rutile TiO₂, substitutional Pd on the Ti site, charge +2, spin 1, about Cs symmetry by DFT-HSE06 (remark: a lower, rearranged state exists) → net spin on all the O atoms 1.97 electrons, net spin on all the Pd atoms 0.13 electrons, net spin on all the Ti atoms -0.10 electrons
m-ZrO₂, substitutional Sc on the Zr site, charge +1, spin 1, about C1 symmetry by DFT-HSE06 (remark: a lower, rearranged state exists) → net spin on all the O atoms 2.07 electrons, net spin on all the Sc atoms -0.01 electrons, net spin on all the Zr atoms -0.06 electrons
rutile SnO₂, complex of substitutional Ta on the Sn site and substitutional Zn on the Sn site, charge 0, spin 1/2, about Cs symmetry by r2SCAN on HSE06 geometries → net spin on all the O atoms 1.02 electrons, net spin on all the Sn atoms -0.02 electrons, net spin on all the Ta atoms 0.00 electrons, net spin on all the Zn atoms 0.00 electrons